DFT results

[PBE] Ga2BiAlO6 (Cm) (remark: doubtful: it includes the strain energy of another functional's geometry): formation energy = -1.8 eV atom⁻¹
[PBE] Bi2ScFeO6 (R3, no. 146) (remark: doubtful): hole effective mass m_h* harmonically averaged over directions = 3.077 m_0